Calculated properties

atomic N adsorbed on aminated monoclinic HfO2(001), with 3.8 bridging NH2 and 3.8 bridging OH per nm², coverage 0.95 per nm² by r²SCAN+rVV10 (remark: the surface is metastable, as it has a lower form; at best metastable, as a reacted form is lower in r2SCAN+rVV10; a bond of the surface opens) → shortest bond from adsorbate N to surface Hf 2.13 Å, shortest bond from adsorbate N to surface O 1.34 Å, shortest hydrogen bond (O-H···N, from the surface's H to the acceptor) 2.26 Å